Computed values

DFT (PBE) run on AgHF2 (R-3m, #166), (10-10) surface plane, 7.8-Å-thick slab finished: surface energy = 0.3 J/m2